PET-MAD-S 1.6 (machine-learned potential) predicts that tetragonal potassium tetrafluoroaluminate [I4̄m2, tetragonal] has a lowest optical phonon at the zone centre (negative if imaginary) of -51.88 cm⁻¹.
DFT-LDA predicts that orthorhombic HfSnO₄ [Cmmm, orthorhombic] (ε_biax = +3% in the (001) plane, all other strains zero) has a lowest optical phonon at the zone centre (negative if imaginary) of 117.6 cm⁻¹ and a mean electronic relative permittivity of 4.688.
r2SCAN meta-GGA gives perovskite barium zirconium sulfide [Pnma, orthorhombic] (+2% (100) biaxial strain) a lowest optical phonon at the zone centre (negative if imaginary) of 45.52 cm⁻¹.
r2SCAN meta-GGA gives rhombohedral ScInN₂ [R3̄m, rhombohedral] a lowest optical phonon at the zone centre (negative if imaginary) of 137.8 cm⁻¹, a mean electronic relative permittivity of 8.126, a long-wavelength refractive index (mean over directions) of 2.851 and a birefringence (extraordinary less ordinary index) of -0.072.
DFT (PBEsol) gives cubic calcium sulfate [F4̄3m, cubic] (+0.5% [001] uniaxial strain) (remark: doubtful: differences from other cells or methods may come from unequal k-meshes, smearings or other settings) a lowest optical phonon at the zone centre (negative if imaginary) of -32.08 cm⁻¹.
SevenNet-0 (machine-learned potential) gives a 2D slab of Mo₃S₄Se₂ (strained -1% along both in-plane axes) a lowest optical phonon at the zone centre (negative if imaginary) of 73.60 cm⁻¹.
DFT (PBE) gives AlB2-type yttrium diboride (+1.6% (0001) biaxial strain) a lowest optical phonon at the zone centre (negative if imaginary) of 344.9 cm⁻¹.
DFT (PBE) gives orthorhombic vanadium pentoxide [Cmmm, orthorhombic] a lowest optical phonon at the zone centre (negative if imaginary) of -562.2 cm⁻¹.
DFT (PBE) gives L12 Mg₃Sn a lowest optical phonon at the zone centre (negative if imaginary) of 123.0 cm⁻¹.
DFT (PBE) predicts that SnSrHf2O6 [Amm2] has a lowest optical phonon at the zone centre (negative if imaginary) of -91.32 cm⁻¹.
DFT (PBE) predicts that TiSiO4 [F-43m] has a lowest optical phonon at the zone centre (negative if imaginary) of 22.91 cm⁻¹, a mean electronic relative permittivity of 2.600, a long-wavelength refractive index (mean over directions) of 1.612 and a birefringence (extraordinary less ordinary index) of 0.000.
vdW-DF gives wurtzite magnesium oxide [P6₃mc, hexagonal] (+3% (112̄0) biaxial strain) a lowest optical phonon at the zone centre (negative if imaginary) of 182.6 cm⁻¹.
DFT-LDA gives GeO [P4/nmm] (at 1.5 GPa) a lowest optical phonon at the zone centre (negative if imaginary) of 134.6 cm⁻¹.
PET-MAD-S 1.6 (machine-learned potential) gives monoclinic NbTiGeSi₃ [C2, monoclinic] a lowest optical phonon at the zone centre (negative if imaginary) of 151.9 cm⁻¹.
MACE-MPA-0 (machine-learned potential) gives monoclinic TaW₂N₃ [Cm, monoclinic] a lowest optical phonon at the zone centre (negative if imaginary) of 112.6 cm⁻¹.
PET-OMat-S+D3(BJ) (machine-learned potential) predicts that rhombohedral Bi2Se3 [R-3m] has a lowest optical phonon at the zone centre (negative if imaginary) of 41.48 cm⁻¹.
PBE+D3 gives Cs2SnI6 [Fm-3m] (+0.5% biaxial strain in the (110) plane) a lowest optical phonon at the zone centre (negative if imaginary) of 17.51 cm⁻¹.
SevenNet-l3i5 (machine-learned potential) predicts that tetragonal Sr₃Nb₂SnO₉ [P4/mmm, tetragonal] has a lowest optical phonon at the zone centre (negative if imaginary) of 50.12 cm⁻¹.
PET-OMat-S+D3(BJ) (machine-learned potential) predicts that CsRbMnH6 [F-43m] (on the lattice of CsKMnH6) has a lowest optical phonon at the zone centre (negative if imaginary) of 68.79 cm⁻¹.
vdW-DF-cx predicts that rock-salt sodium fluoride [Fm3̄m, cubic] (-1% [110] uniaxial strain) has a lowest optical phonon at the zone centre (negative if imaginary) of 231.9 cm⁻¹.
PET-MAD-S 1.6+D3(BJ) (machine-learned potential) gives cubic Na₄I₃Cl [Pm3̄m, cubic] a lowest optical phonon at the zone centre (negative if imaginary) of -62.87 cm⁻¹.
SevenNet-l3i5 (machine-learned potential) gives orthorhombic Ti₃NbSi₈ [C222, orthorhombic] a lowest optical phonon at the zone centre (negative if imaginary) of 137.9 cm⁻¹.
PET-OMAD-S+D3(BJ) (machine-learned potential) predicts that tetragonal tin disulfide [P4₂/mnm, tetragonal] has a lowest optical phonon at the zone centre (negative if imaginary) of -72.59 cm⁻¹.
PET-OMat-S (machine-learned potential) predicts that tetragonal GdCr₂Ge₂ [I4/mmm, tetragonal] has a lowest optical phonon at the zone centre (negative if imaginary) of -61.10 cm⁻¹.
DFT (PBE) gives cubic CsO₄Cl (ε_biax = +2.4% in the (001) plane, all other strains zero) (remark: doubtful) a lowest optical phonon at the zone centre (negative if imaginary) of -30.38 cm⁻¹.
RPBE predicts that tetragonal strontium hydride chloride [P4/nmm, tetragonal] has a lowest optical phonon at the zone centre (negative if imaginary) of 90.43 cm⁻¹, a mean electronic relative permittivity of 3.343, a long-wavelength refractive index (mean over directions) of 1.828 and a birefringence (extraordinary less ordinary index) of -0.014.
PET-OMat-S (machine-learned potential) gives Zn2SeTe [P3m1] a lowest optical phonon at the zone centre (negative if imaginary) of 42.79 cm⁻¹.
PET-OMAD-S (machine-learned potential) predicts that tetragonal CsAgPb₂I₆ [P4/mmm, tetragonal] has a lowest optical phonon at the zone centre (negative if imaginary) of -63.37 cm⁻¹.
SevenNet-0 (machine-learned potential) gives cubic Cs₂CuInBr₆ [Fm3̄m, cubic] a lowest optical phonon at the zone centre (negative if imaginary) of -38.68 cm⁻¹.
DFT (PBEsol) predicts that cubic Ge₃As₄ [I4̄3d, cubic] (-1.6% (001) biaxial strain) has a lowest optical phonon at the zone centre (negative if imaginary) of 38.03 cm⁻¹.
SevenNet-l3i5 (machine-learned potential) gives monoclinic Ni₂PdCuSn₄ [P2/m, monoclinic] a lowest optical phonon at the zone centre (negative if imaginary) of 31.67 cm⁻¹.
DFT (PBEsol) gives monoclinic ScAlN₂ [C2/m, monoclinic] (-3% [001] uniaxial strain) a lowest optical phonon at the zone centre (negative if imaginary) of 223.9 cm⁻¹ and a mean electronic relative permittivity of 8.096.